crystal, symmetry, case, theory, remark, result
MoSi2 (molybdenum silicide), I4/mmm, "randomly distributed substitutional Si on Mo sites, mean over directions with stationary atoms, defect-to-lattice-site ratio 3.2:100, or 10% of the molybdenum positions", r²SCAN + Kubo-Greenwood on PBEsol geometries, "not checked against measurements; the true value may be far higher, owing to localization; the host has few or slow carriers, so it may be off severalfold", residual (zero-temperature) resistivity 320 μΩ-cm; concentration-normalised residual resistivity of the defects 100 μΩ cm per % of sites
gas-phase reaction of Ru(NH2) with a free electron to produce Ru and the NH2⁻ anion, -, -, r²SCAN-D4//ωB97X-D3(BJ), not checked against measurements; an atom's spin-orbit lowering may be too small, thermochemical threshold at 0 K 2.16 eV
the reaction Al(acac)(CH3)* → Al(CH3)* + acac* on Al-terminated RuAl(100), -, acac: acetylacetonate, rev-vdW-DF2, this method missed its lab check, "intrinsic activation energy of the surface step, from the adsorbed reactant 2.23 eV"
Ge, -, "As(Ge)–P(Ge) complex, ground-state structure at each charge state q", HSE06, the pair may not be bound, "formation energy relative to the unstrained crystal at -1.5% hydrostatic volume strain, charge +2, Fermi energy at the valence band edge 1 meV; formation energy relative to the unstrained crystal at +1.5% hydrostatic volume strain, charge +2, Fermi energy at the valence band edge -1 meV; strain-induced change in formation energy of the defect in charge state +2 with the Fermi level at the valence band maximum, most favourable orientation, (001) biaxial strain of -2% 194 meV; change in defect formation energy at -1% strain under uniaxial stress along [110] for charge state +2, most favorable orientation, Fermi level at the VBM 136 meV; change in defect formation energy at +1% strain under uniaxial stress along [110] for charge state +2, most favorable orientation, Fermi level at the VBM 86 meV"